Y<sub>2</sub>FeZnO<sub>6</sub> in R-3, #148, on the lattice of La2FeZnO6 by GGA-PBEsol → mean distance to the nearest neighbour 1.985 Å, mean distance from the Y site to its 9 nearest neighbours 2.575 Å
KClF6 in R-3 by r²SCAN (remark: without LO-TO splitting) → highest zone-center phonon frequency 572 cm⁻¹